crystal; space group; method; volume [Å³/atom]
SnSb2Se5; C2/m; HSE06+D3; 25.2